Compound	Space group	Case	Functional	Remark	Result	expt.
TlGa₈Al₇As₁₆	I-42m	(101) slab	r²SCAN	-	surface energy 0.72 J/m²	-
Cs₂PtGe₂	Cmcm	(110) slab	r²SCAN+rVV10	-	surface energy 0.27 J/m²	-
NaLi₂Ti₄Ga₅	P4/nmm	-	r²SCAN+rVV10	-	volume 17.8 Å³ per atom	-
alpha-copper(II) pyroarsenate	-	-	r²SCAN+U	-	shear modulus 39 GPa; Young's modulus 99 GPa	-
HfGeSe₄	P2₁/c	(011) slab, slab: large	the study of adsorption in HSE06+D4 (starting from r²SCAN+rVV10's structures)	-	adsorption energy of CO by HSE06+D4 -0.83 eV	-
BaSr₂Fe₂N₄	Immm	-	r²SCAN	-	volume 18.7 Å³ per atom	-
SmAlO₃ (samarium orthoaluminate)	R-3c	(12-32) slab	r²SCAN	-	surface energy 1.72 J/m²	-
Li₃MgCd₂Te₃Br₃	Pmn2₁	-	r²SCAN	-	density 4.03 g/cm³; energy above competing phases 39 meV/atom; cohesive energy 2.81 eV/atom	-
In2Se3	R3m	-	r²SCAN+rVV10	-	exfoliation energy 20.3 meV/Å²; exfoliation energy without the dispersion term 6.6 meV/Å²	-
ordered GeTe₀.₂₅Se₀.₇₅	R3m	-	HSE06	-	theoretical band gap 0.37 eV	-
WBS₃	R3m	-	HSE06+D3	-	energy of formation -0.74 eV per atom	-
Ti6InGa	Pm-3	(321) surface	PBEsol	-	work function 3.70 eV	-
KTi2O2N	P63/mmc	-	r²SCAN	-	bulk modulus 167 GPa	-
KLaTeSe	R3m	-	r²SCAN+rVV10	-	energy of formation -1.91 eV per atom	-
YBi11W4Te4O42	P1	-	r²SCAN+U	-	density 8.69 g/cm³; energy above competing phases 13 meV/atom	-
TiW₃O₅(PO₄)₄	Pc	NM calculation	r²SCAN+U	-	volume 13.3 Å³ per atom	-
HfSnS₃	Pnma	-	r²SCAN	-	bulk modulus 23 GPa	-
chalcopyrite-type BeSiP₂	-	-	HSE06	-	theoretical least direct gap 1.85 eV	-
Li₃B₁₃N₁₄	Pm	-	r²SCAN+rVV10	-	energy of formation -1.29 eV per atom	-
vaterite lutetium borate	C2/c	-	HSE06	-	theoretical least direct gap 7.49 eV	-
ordered Ga₀.₃₇₅Al₀.₆₂₅N	I-43m	-	r²SCAN	-	density 4.39 g/cm³; energy above competing phases 18 meV/atom; cohesive energy 5.30 eV/atom	-
BaNi₃As₂	C2/m	-	r²SCAN	-	density 7.14 g/cm³; energy above competing phases 53 meV/atom; cohesive energy 4.21 eV/atom; states at Fermi level 0.79 per eV per atom	-
Cd₂Fe(BF₄)₂F₆	P-1	-	HSEsol	the magnetic order is undecided	net moment 0.21 μB per atom	-
antiperovskite Ca₃SnO	-	(110) slab	r²SCAN	may be polar	surface energy 1.41 J/m²	-
Ge4Te3Se4	P-3	-	r²SCAN+rVV10	-	density 5.36 g/cm³; energy above competing phases 73 meV/atom; cohesive energy 3.26 eV/atom	-
NbGaSi	Cmcm	-	HSE06	-	theoretical band gap 0.00 eV	-
SbP	P2/m	-	r²SCAN+rVV10	-	mean surface energy of the equilibrium shape 0.41 J/m²; share of the equilibrium shape on its main form of face 41 %; flatness of the equilibrium shape 1.57; elongation of the equilibrium shape 1.57; formation energy of a 5 nm particle 0.160 eV per atom	-
Cu₂HgSnS₄	I-42m	-	r²SCAN+rVV10	-	density 5.67 g/cm³; energy above competing phases 10 meV/atom; cohesive energy 3.48 eV/atom; states at Fermi level 0.00 per eV per atom	density = 5.66 g/cm³ (tetragonal, X-ray density)
Ag3TaO4	C2/c	-	r²SCAN	-	energy of formation -1.41 eV per atom	-
Ta₂Nb₂Ge₂C₃	P-3m1	-	r²SCAN	-	energy of formation -0.49 eV per atom	-
weberite-type La₃TaO₇	Cmcm	-	HSE06 (on a learned potential's structures, which DFT didn't relax again where its forces were small, with any size correction from that potential's own relaxations, and in HSE06's lattice)	here with no correction for the supercell's size	migration barrier for O by vacancies along the easiest path, by HSE06 0.85 eV	-
NaLaTi2O6	Pmc21	-	r²SCAN	-	net moment 0.00 μB per atom	-